First-principles data

1. NaBaAgSnSe4 (I-4), (100) surface, 3.7 Å film: HSE06 surface energy 0.23 J/m²
2. cubic SiN2 (Pa-3, No. 205), (110) face, 6.3 Å thick: PBEsol surface energy 4.57 J/m²
3. α-sodium monouranate, (100) face, 14.2 Å thick: MACE-MPA-0 (machine-learned potential) surface energy 0.56 J/m²
4. monoclinic lanthanum ruthenium silicide LaRuSi2 (P21/m, No. 11), (010) face, 6.1 Å thick: r2SCAN surface energy 1.50 J/m²
5. monoclinic TiSi3C4 (Cm, No. 8), (010) face, 4.7 Å thick: PBEsol surface energy 2.44 J/m²
6. trigonal praseodymium aluminum silicide PrAl2Si2 (P-3m1, No. 164), (10-11) face, 6.4 Å thick: PET-OMat-S (machine-learned potential) surface energy 0.75 J/m²
7. TiW2 (I4/mmm), (001) surface, 14.2 Å film: EAM (force field) surface energy 3.38 J/m²
8. hexagonal scandium silver germanide ScAgGe (P-6m2, No. 187), (11-20) face, 4.3 Å thick: optPBE-vdW (remark: doubtful: it includes the strain energy of another functional's geometry) surface energy 1.06 J/m²
9. TaNb4Si3 (I4/mcm), (101) surface, 9.0 Å film: r²SCAN+SOC (remark: doubtful: it includes the strain energy of another functional's geometry) surface energy 2.30 J/m²
10. PtSbSe (P213), (001) surface, 6.3 Å film: rev-vdW-DF2 (remark: doubtful: it includes the strain energy of another functional's geometry) surface energy 0.69 J/m²
11. trigonal magnesium beryllium selenide MgBeSe2 (P3m1, No. 156), (11-20) face, 7.8 Å thick: r2SCAN surface energy 0.33 J/m²
12. monoclinic yttrium zirconate (C2/m, No. 12), (010) face, 9.4 Å thick: HSE06 surface energy 1.25 J/m²
13. rhombohedral Mg-Pt compound Mg4Pt3 (R-3m, No. 166), (0001) face, 7.1 Å thick: r²SCAN+SOC surface energy 0.99 J/m²
14. tetragonal Fe-Pt-Ni compound Fe3PtNi2 (P4/mmm, No. 123), (110) face, 7.3 Å thick: r2SCAN surface energy 2.33 J/m²
15. monoclinic zirconium tantalum tungsten carbide Zr2Ta2WC5 (C2/m, No. 12), (100) face, 13.8 Å thick: r²SCAN+SOC (remark: doubtful: it includes the strain energy of another functional's geometry) surface energy 3.27 J/m²
16. hexagonal Mn-Pt compound MnPt3 (P63/mmc, No. 194), (0001) face, 6.7 Å thick: r2SCAN surface energy 1.62 J/m²